Simulation summary

compound; system; method; remark; atomic charge of Cu from Bader analysis [e]; total ligand charge by Bader partitioning [e]; outward relaxation of the Cu atom [angstrom]; shortest surface bond of the Cu atom [angstrom]; number of remaining Cu–surface bonds
(001) CuCl2; top Cu atom (originally bonded to 4 Cl) carrying 2 I (the surface has 2 Cl fewer), 1.67 nm² cell; r2SCAN+rVV10; a lower magnetic state may exist; 0.80; -0.38; 0.19; 2.26; 2